compound	symmetry	system	theory	remark	result
BaPdAgSb₂	P4/nmm, #129	-	vdW-DF-cx	-	D(E) averaged from about 0.4 eV below to about 0.4 eV above EF 0.361 states/eV per atom
LaYC4	P4/mmm	1 + 1 superlattice	r2SCAN meta-GGA	-	D(E) averaged from about 0.4 eV below to about 0.4 eV above EF 0.275 states/eV per atom
Nb5V5Pd2	Pmmm	1 + 1 superlattice	SCAN	-	D(E) averaged from about 0.4 eV below to about 0.4 eV above EF 1.117 states/eV per atom
GdAl2	P6/mmm	-	WC	-	D(E) averaged from about 0.4 eV below to about 0.4 eV above EF 0.568 states/eV per atom; spin polarization around the Fermi energy -33.64 %; max. atomic spin moment ms 7.010 μB
A15 Mo₃Si	Pm3̄n, #223	-	r2SCAN+D3(BJ)-ATM+SOC	-	D(E) averaged from about 0.4 eV below to about 0.4 eV above EF 0.458 states/eV per atom
NiZn₃	I4/mmm, #139	-	vdW-DF3-opt2	-	D(E) averaged from about 0.4 eV below to about 0.4 eV above EF 0.299 states/eV per atom
B2 PdAl	-	-	DFT-LDA	-	D(E) averaged from about 0.4 eV below to about 0.4 eV above EF 0.317 states/eV per atom
ordered Mo₀.₅W₀.₅Cr₅	Pmmm, #47	1 + 1 superlattice	DFT (PBEsol)	-	D(E) averaged from about 0.4 eV below to about 0.4 eV above EF 0.779 states/eV per atom
Ir₂Ni₃	I4/mmm, #139	-	vdW-DF-cx	-	D(E) averaged from about 0.4 eV below to about 0.4 eV above EF 1.569 states/eV per atom
La2AgAuIn6	P4mm	1 + 1 superlattice	r2SCAN meta-GGA	doubtful: differences from other cells or methods may come from unequal k-meshes, smearings or other settings	D(E) averaged from about 0.4 eV below to about 0.4 eV above EF 0.329 states/eV per atom
TiMoS2TeSe	P3m1	2 + 2 superlattice	HSE06 hybrid DFT	-	D(E) averaged from about 0.4 eV below to about 0.4 eV above EF 0.203 states/eV per atom
HfZrNi₂Au₂Al₂	P3m1, #156	3 + 3 superlattice	r2SCAN meta-GGA	-	D(E) averaged from about 0.4 eV below to about 0.4 eV above EF 0.432 states/eV per atom
PtZn₃	I4/mmm, #139	-	r2SCAN meta-GGA	-	D(E) averaged from about 0.4 eV below to about 0.4 eV above EF 0.223 states/eV per atom
VAgAu	Cm, #8	1 + 1 superlattice	MS-B86bl	-	D(E) averaged from about 0.4 eV below to about 0.4 eV above EF 0.600 states/eV per atom
Cr₂Mn₃Al	P4/mmm, #123	-	DFT (PBEsol)	-	D(E) averaged from about 0.4 eV below to about 0.4 eV above EF 0.888 states/eV per atom
ZrVPt₄Ga₂	P6̄m2, #187	1 + 1 superlattice	DFT-LDA	-	D(E) averaged from about 0.4 eV below to about 0.4 eV above EF 0.506 states/eV per atom
KNaCd₂Sb₂	P3̄m1, #164	-	WC	-	D(E) averaged from about 0.4 eV below to about 0.4 eV above EF 0.144 states/eV per atom
Sc₄CuAuZnAl	R3̄m, #166	2 + 2 superlattice	r2SCAN+SOC	-	D(E) averaged from about 0.4 eV below to about 0.4 eV above EF 0.715 states/eV per atom
BaGa₃Si	I4mm, #107	-	DFT (PBEsol)	-	D(E) averaged from about 0.4 eV below to about 0.4 eV above EF 0.277 states/eV per atom
InCrFBrCl	Pmmm, #47	1 + 1 superlattice	vdW-DF2	-	D(E) averaged from about 0.4 eV below to about 0.4 eV above EF 0.172 states/eV per atom; spin polarization around the Fermi energy 99.96 %; max. atomic spin moment ms 3.793 μB
YbPdPtPb	P4/mmm, #123	1 + 1 superlattice	SCAN	-	D(E) averaged from about 0.4 eV below to about 0.4 eV above EF 0.366 states/eV per atom
Sc3Zr	P21/m	-	DFT-LDA	doubtful: the average over energy may be far from the value at the Fermi level itself, and can even change the other way	D(E) averaged from about 0.4 eV below to about 0.4 eV above EF 1.574 states/eV per atom
PtPdSi	P4/nmm, #129	-	sX-LDA	-	D(E) averaged from about 0.4 eV below to about 0.4 eV above EF 0.161 states/eV per atom
Ta2Ni3	P4/nmm	-	DFT-LDA	-	D(E) averaged from about 0.4 eV below to about 0.4 eV above EF 0.534 states/eV per atom